DFT results

Compound	Space group	System	Method	Magnetization M [μ_B/atom]	experiment
Fe	I4/mmm	+1.12% shear strain between [110] and [001]	DFT (PBE)	0.00	Fe (bct, I4/mmm): saturation moment per atom 2.2 μB (40 K, 0.8 nm film on MgO(001), Au capped, polarised neutron reflection)